Relaxed structures from a DFT study of the gas-phase ligand exchange ScHBr2 + AlH3 → ScH2Br + AlH2Br

They can include metastable forms and fragments. Learned potentials proposed many of the starting structures.

The reactants' complex (1 Al, 2 Br, 4 H and 1 Sc atoms, singlet), relaxed in ωB97X-D3(BJ):
8
pbc="F F F"
Sc -0.171 1.24 -0.469
Br -0.88 1.527 -2.757
Br 0.283 3.087 1.014
H -1.085 -0.222 0.425
Al 0.182 -1.381 0.522
H -0.118 -2.563 -0.479
H 1.129 -0.188 -0.277
H 0.66 -1.5 2.022
